Simulation summary

r2SCAN + SOC run on AgTaO3 [R3c], holes finished: Seebeck coefficient (1e+18 cm⁻³ doping, 300 K) = 770 μV/K, Seebeck coefficient (1e+19 cm⁻³ doping, 300 K) = 571 μV/K, Seebeck coefficient (1e+20 cm⁻³ doping, 300 K) = 374 μV/K, Seebeck coefficient (1e+21 cm⁻³ doping, 300 K) = 182 μV/K
r2SCAN + SOC run on HgTiO3 [R-3c], holes finished: Seebeck coefficient (1e+18 cm⁻³ doping, 300 K) = 639 μV/K, Seebeck coefficient (1e+19 cm⁻³ doping, 300 K) = 442 μV/K, Seebeck coefficient (1e+20 cm⁻³ doping, 300 K) = 248 μV/K, Seebeck coefficient (1e+21 cm⁻³ doping, 300 K) = 97 μV/K
HSE06 + SOC run on tetragonal PbSe2 [I4/mcm, tetragonal], n-type carriers finished: Seebeck coefficient (1e+18 cm⁻³ doping, 300 K) = -47 μV/K, Seebeck coefficient (1e+19 cm⁻³ doping, 300 K) = -70 μV/K, Seebeck coefficient (1e+20 cm⁻³ doping, 300 K) = -45 μV/K
HSE06 + SOC run on tetragonal O7Sr3Zr2 [I4/mmm, tetragonal], p-type carriers finished: Seebeck coefficient (1e+18 cm⁻³ doping, 300 K) = 613 μV/K, Seebeck coefficient (1e+19 cm⁻³ doping, 300 K) = 415 μV/K, Seebeck coefficient (1e+20 cm⁻³ doping, 300 K) = 223 μV/K, Seebeck coefficient (1e+21 cm⁻³ doping, 300 K) = 92 μV/K
HSE06 + SOC run on BaCuP [P63/mmc], electrons finished: Seebeck coefficient (1e+18 cm⁻³ doping, 300 K) = 1 μV/K, Seebeck coefficient (1e+19 cm⁻³ doping, 300 K) = -59 μV/K, Seebeck coefficient (1e+20 cm⁻³ doping, 300 K) = -97 μV/K, Seebeck coefficient (1e+21 cm⁻³ doping, 300 K) = -28 μV/K
r2SCAN + SOC run on orthorhombic Ba2O3Sr [Immm, orthorhombic], n-type carriers finished: Seebeck coefficient (1e+18 cm⁻³ doping, 300 K) = -462 μV/K, Seebeck coefficient (1e+19 cm⁻³ doping, 300 K) = -274 μV/K, Seebeck coefficient (1e+20 cm⁻³ doping, 300 K) = -131 μV/K, Seebeck coefficient (1e+21 cm⁻³ doping, 300 K) = -35 μV/K
HSE06 + SOC run on tetragonal AlSe2Tl [I4/mcm, tetragonal], p-type carriers finished: Seebeck coefficient (1e+18 cm⁻³ doping, 300 K) = 503 μV/K, Seebeck coefficient (1e+19 cm⁻³ doping, 300 K) = 307 μV/K, Seebeck coefficient (1e+20 cm⁻³ doping, 300 K) = 125 μV/K, Seebeck coefficient (1e+21 cm⁻³ doping, 300 K) = 23 μV/K
r2SCAN + SOC run on claudetite (As2O3), n-type carriers finished: Seebeck coefficient (1e+18 cm⁻³ doping, 300 K) = -545 μV/K, Seebeck coefficient (1e+19 cm⁻³ doping, 300 K) = -349 μV/K, Seebeck coefficient (1e+20 cm⁻³ doping, 300 K) = -165 μV/K, Seebeck coefficient (1e+21 cm⁻³ doping, 300 K) = -49 μV/K
HSE06 + SOC run on rhombohedral Br6CdK4 [R-3c, rhombohedral], p-type carriers (remark: The holes are so heavy that they may hop rather than move in bands, which the calculation assumes) finished: Seebeck coefficient (1e+18 cm⁻³ doping, 300 K) = 723 μV/K, Seebeck coefficient (1e+19 cm⁻³ doping, 300 K) = 525 μV/K, Seebeck coefficient (1e+20 cm⁻³ doping, 300 K) = 327 μV/K, Seebeck coefficient (1e+21 cm⁻³ doping, 300 K) = 137 μV/K
r2SCAN + SOC run on cubic Ba3In2O11Zn5 [F-43m, cubic], n-type carriers finished: Seebeck coefficient (1e+18 cm⁻³ doping, 300 K) = -331 μV/K, Seebeck coefficient (1e+19 cm⁻³ doping, 300 K) = -150 μV/K, Seebeck coefficient (1e+20 cm⁻³ doping, 300 K) = -41 μV/K
r2SCAN + SOC run on triclinic BiO6VZn2 [P-1, triclinic], p-type carriers finished: Seebeck coefficient (1e+18 cm⁻³ doping, 300 K) = 708 μV/K, Seebeck coefficient (1e+19 cm⁻³ doping, 300 K) = 510 μV/K, Seebeck coefficient (1e+20 cm⁻³ doping, 300 K) = 315 μV/K, Seebeck coefficient (1e+21 cm⁻³ doping, 300 K) = 148 μV/K
HSE06 + SOC run on beta-SeSn [Cmcm, orthorhombic], n-type carriers finished: Seebeck coefficient (1e+18 cm⁻³ doping, 300 K) = -378 μV/K, Seebeck coefficient (1e+19 cm⁻³ doping, 300 K) = -189 μV/K, Seebeck coefficient (1e+20 cm⁻³ doping, 300 K) = -57 μV/K
HSE06 + SOC run on BaSn2O3 [Imma], holes finished: Seebeck coefficient (1e+18 cm⁻³ doping, 300 K) = 472 μV/K, Seebeck coefficient (1e+19 cm⁻³ doping, 300 K) = 279 μV/K, Seebeck coefficient (1e+20 cm⁻³ doping, 300 K) = 120 μV/K, Seebeck coefficient (1e+21 cm⁻³ doping, 300 K) = 24 μV/K
r2SCAN + SOC run on hexagonal Ba3Nb2O9Sr [P6_3/mmc, hexagonal], n-type carriers finished: Seebeck coefficient (1e+18 cm⁻³ doping, 300 K) = -666 μV/K, Seebeck coefficient (1e+19 cm⁻³ doping, 300 K) = -469 μV/K, Seebeck coefficient (1e+20 cm⁻³ doping, 300 K) = -278 μV/K, Seebeck coefficient (1e+21 cm⁻³ doping, 300 K) = -109 μV/K
r2SCAN + SOC run on orthorhombic Ge3NaP3 [Pmc2_1, orthorhombic], n-type carriers finished: Seebeck coefficient (1e+18 cm⁻³ doping, 300 K) = -375 μV/K, Seebeck coefficient (1e+19 cm⁻³ doping, 300 K) = -188 μV/K, Seebeck coefficient (1e+20 cm⁻³ doping, 300 K) = -57 μV/K, Seebeck coefficient (1e+21 cm⁻³ doping, 300 K) = -67 μV/K
HSE06 + SOC run on triclinic N2O4 [P-1, triclinic], p-type carriers finished: Seebeck coefficient (1e+18 cm⁻³ doping, 300 K) = 691 μV/K, Seebeck coefficient (1e+19 cm⁻³ doping, 300 K) = 493 μV/K, Seebeck coefficient (1e+20 cm⁻³ doping, 300 K) = 297 μV/K, Seebeck coefficient (1e+21 cm⁻³ doping, 300 K) = 113 μV/K